{"compound": "V3Ta2MoC3", "space_group": "P3m1", "method": "DFT (r2SCAN)", "density of states within about 0.2 eV of the Fermi level [states/eV per atom]": 0.430}
{"compound": "NbTiLa2Ge2", "space_group": "P-4m2", "system": "keeping the Y2TiNbGe2 lattice", "method": "r²SCAN+D3(BJ)", "density of states within about 0.2 eV of the Fermi level [states/eV per atom]": 0.733}
{"compound": "Ta4CuAg2", "space_group": "Cmmm", "method": "DFT (r2SCAN)", "density of states within about 0.2 eV of the Fermi level [states/eV per atom]": 0.735}
{"compound": "In3Mo2Sb", "space_group": "Fmm2", "method": "DFT-PBEsol", "density of states within about 0.2 eV of the Fermi level [states/eV per atom]": 0.460, "shear modulus (Hill average) [GPa]": 54.21, "Young's modulus (Hill average) [GPa]": 138.7, "Poisson's ratio (Hill average)": 0.279, "longitudinal speed of sound in a polycrystal [km/s]": 4.485, "transverse speed of sound in a polycrystal [km/s]": 2.483}